First-principles data

With r²SCAN, we obtain for the Si_{C}–F_{i} center in 4H-SiC (at the h site of C, total magnetic moment 0 μ_B for q = +1 and 1 μ_B for q = 0, metastable configuration for q = +1) (remark: one charge is never the lowest (negative U); from an extrapolated curve; such values missed their lab check) a relaxation energy (charge 0, from the geometry of charge +1) of 2.08 eV.
With HSE06, we obtain for the P_{Ge}–Vac_{Ge} center in diamond-cubic Ge in Fd-3m (overall spin moment 1 μB when the defect charge is -2, 0 μB when it is -3) (remark: less sure for a partly filled level; such values missed their lab check) a relaxation energy (charge -2, from the geometry of charge -3) of 0.05 eV, a Huang Rhys factor (charge -2, from the geometry of charge -3) of 4.2, an effective phonon energy (charge -2, along the -2/-3 configuration coordinate) of 12 meV, a relaxation energy (charge -3, from the geometry of charge -2) of 0.06 eV, a Huang Rhys factor (charge -3, from the geometry of charge -2) of 4.3 and an effective phonon energy (charge -3, along the -2/-3 configuration coordinate) of 13 meV.
With HISS, we obtain for the H_{i} defect in zinc-blende GaP in F-43m (total magnetization (μB): 0 for q = +1, 1 for q = 0, metastable minimum for q = +1) (remark: one charge is never the lowest (negative U); such values missed their lab check) a relaxation energy (charge +1, from the geometry of charge 0) of 0.43 eV, a Huang Rhys factor (charge +1, from the geometry of charge 0) of 26, an effective phonon energy (charge +1, along the +1/0 configuration coordinate) of 16 meV, a relaxation energy (charge 0, from the geometry of charge +1) of 0.45 eV, a Huang Rhys factor (charge 0, from the geometry of charge +1) of 25 and an effective phonon energy (charge 0, along the +1/0 configuration coordinate) of 18 meV.
With DD-r2SCAN, we obtain for the In_{Si}–Ni_{i} center in c-Si (total magnetization (μB): 1 for q = 0, 0 for q = -1, metastable minimum for q = -1) (remark: such values missed their lab check) a relaxation energy (charge 0, from the geometry of charge -1) of 0.09 eV, a Huang Rhys factor (charge 0, from the geometry of charge -1) of 5.5, an effective phonon energy (charge 0, along the 0/-1 configuration coordinate) of 16 meV, a relaxation energy (charge -1, from the geometry of charge 0) of 0.08 eV, a Huang Rhys factor (charge -1, from the geometry of charge 0) of 5.4 and an effective phonon energy (charge -1, along the 0/-1 configuration coordinate) of 16 meV.
Calculations on the Rh_{In} defect in bixbyite In2O3 in Ia-3 (In site type: 6 × O at mean 2.18 Å, spin polarization 2 μB at q = +2 and 1 μB at q = +1) with r²SCAN (remark: such values missed their lab check) yield a relaxation energy (charge +2, from the geometry of charge +1) of 0.46 eV, a Huang Rhys factor (charge +2, from the geometry of charge +1) of 10, an effective phonon energy (charge +2, along the +2/+1 configuration coordinate) of 35 meV, a relaxation energy (charge +1, from the geometry of charge +2) of 0.57 eV, a Huang Rhys factor (charge +1, from the geometry of charge +2) of 12 and an effective phonon energy (charge +1, along the +2/+1 configuration coordinate) of 38 meV.
With HSE06, we obtain for the F_{O}–Ti_{Hf} center in monoclinic HfO2 in P21/c (O site type: 3 × Hf at mean 2.08 Å, spin polarization 1 μB at q = 0 and 2 μB at q = -1) (remark: such values missed their lab check) a relaxation energy (charge 0, from the geometry of charge -1) of 0.98 eV, a Huang Rhys factor (charge 0, from the geometry of charge -1) of 16, an effective phonon energy (charge 0, along the 0/-1 configuration coordinate) of 54 meV, a relaxation energy (charge -1, from the geometry of charge 0) of 0.90 eV, a Huang Rhys factor (charge -1, from the geometry of charge 0) of 16 and an effective phonon energy (charge -1, along the 0/-1 configuration coordinate) of 50 meV.
Calculations on the S_{O} defect in ordered Hf0.5Zr0.5O2 in Pc (O position, neighbour shell 2 Hf + 2 Zr averaging 2.19 Å, spin moment 1 μB at q = +5, 0 μB at q = +4, metastable at q = +5) with r²SCAN (remark: it has rearranged away from the named sites; one charge is never the lowest (negative U); an unsure charge correction; one charge would lose its carrier to a band; a lower structure may be missing; from an extrapolated curve; such values missed their lab check) yield a relaxation energy (charge +5, from the geometry of charge +4) of 0.62 eV and a Huang Rhys factor (charge +5, from the geometry of charge +4) of 16.
Calculations on the Cu_{Al} defect in alpha-Al2O3 (overall spin moment 1 μB when the defect charge is -1, 0 μB when it is -2) with HISS (remark: such values missed their lab check) yield a relaxation energy (charge -1, from the geometry of charge -2) of 1.66 eV, a Huang Rhys factor (charge -1, from the geometry of charge -2) of 42, an effective phonon energy (charge -1, along the -1/-2 configuration coordinate) of 33 meV, a relaxation energy (charge -2, from the geometry of charge -1) of 1.62 eV, a Huang Rhys factor (charge -2, from the geometry of charge -1) of 51 and an effective phonon energy (charge -2, along the -1/-2 configuration coordinate) of 26 meV.
With HISS, we obtain for Pt on Sn's site in rutile SnO2 in P42/mnm (net spin 1 μB at charge +1 and 0 μB at charge 0) (remark: such values missed their lab check) a relaxation energy (charge +1, from the geometry of charge 0) of 0.77 eV, a Huang Rhys factor (charge +1, from the geometry of charge 0) of 13, an effective phonon energy (charge +1, along the +1/0 configuration coordinate) of 52 meV, a relaxation energy (charge 0, from the geometry of charge +1) of 0.84 eV, a Huang Rhys factor (charge 0, from the geometry of charge +1) of 14 and an effective phonon energy (charge 0, along the +1/0 configuration coordinate) of 56 meV.
Calculations on the B_{C}–H_{i} center in cubic diamond (C) (overall spin moment 0 μB when the defect charge is 0, 1 μB when it is -1) with r²SCAN (remark: the pair isn't bound at some charges; from an extrapolated curve; such values missed their lab check) yield a relaxation energy (charge -1, from the geometry of charge 0) of 2.90 eV.
Calculations on the Sn_{Mg} defect in MgO in Fm-3m (overall spin moment 1 μB when the defect charge is +1, 0 μB when it is 0) with DD-r2SCAN (remark: one charge is never the lowest (negative U); such values missed their lab check) yield a relaxation energy (charge +1, from the geometry of charge 0) of 1.47 eV, a Huang Rhys factor (charge +1, from the geometry of charge 0) of 19, an effective phonon energy (charge +1, along the +1/0 configuration coordinate) of 74 meV, a relaxation energy (charge 0, from the geometry of charge +1) of 1.51 eV, a Huang Rhys factor (charge 0, from the geometry of charge +1) of 19 and an effective phonon energy (charge 0, along the +1/0 configuration coordinate) of 76 meV.
With DD-r2SCAN, we obtain for the C_{O}–K_{i} center in α-quartz SiO2 in P3221 (total magnetization (μB): 1 for q = +2, 2 for q = +1, metastable minimum for q = +1) (remark: it has rearranged away from the named sites; such values missed their lab check) a relaxation energy (charge +2, from the geometry of charge +1) of 2.39 eV and a relaxation energy (charge +1, from the geometry of charge +2) of 5.19 eV.
Calculations on the O_{As}–Vac_{Ga} center in ZB GaAs (overall spin moment 1 μB when the defect charge is -1, 0 μB when it is -2) with HSE06 (remark: such values missed their lab check) yield a relaxation energy (charge -1, from the geometry of charge -2) of 0.14 eV, a Huang Rhys factor (charge -1, from the geometry of charge -2) of 12, an effective phonon energy (charge -1, along the -1/-2 configuration coordinate) of 11 meV, a relaxation energy (charge -2, from the geometry of charge -1) of 0.23 eV, a Huang Rhys factor (charge -2, from the geometry of charge -1) of 17 and an effective phonon energy (charge -2, along the -1/-2 configuration coordinate) of 13 meV.
Calculations on Bi on La's site in hexagonal La2O3 in P-3m1 (net spin 0 μB at charge 0 and 1 μB at charge -1, in a metastable form at charge 0) with r²SCAN (remark: one charge is never the lowest (negative U); from an extrapolated curve; such values missed their lab check) yield a relaxation energy (charge -1, from the geometry of charge 0) of 1.30 eV and a Huang Rhys factor (charge -1, from the geometry of charge 0) of 53.
Calculations on the Fe_{Al} defect in rhombohedral perovskite LaAlO3 (overall spin moment 3 μB when the defect charge is +2, 2 μB when it is +1) with HSE06 (remark: the spin is unsure; such values missed their lab check) yield a relaxation energy (charge +2, from the geometry of charge +1) of 0.72 eV, a Huang Rhys factor (charge +2, from the geometry of charge +1) of 15, an effective phonon energy (charge +2, along the +2/+1 configuration coordinate) of 35 meV, a relaxation energy (charge +1, from the geometry of charge +2) of 0.76 eV, a Huang Rhys factor (charge +1, from the geometry of charge +2) of 16 and an effective phonon energy (charge +1, along the +2/+1 configuration coordinate) of 37 meV.
With HISS, we obtain for the Cd_{Ge} defect in rutile GeO2 (overall spin moment 1 μB when the defect charge is -1, 0 μB when it is -2) (remark: such values missed their lab check) a relaxation energy (charge -1, from the geometry of charge -2) of 0.80 eV, a Huang Rhys factor (charge -1, from the geometry of charge -2) of 11, an effective phonon energy (charge -1, along the -1/-2 configuration coordinate) of 64 meV, a relaxation energy (charge -2, from the geometry of charge -1) of 0.87 eV, a Huang Rhys factor (charge -2, from the geometry of charge -1) of 12 and an effective phonon energy (charge -2, along the -1/-2 configuration coordinate) of 67 meV.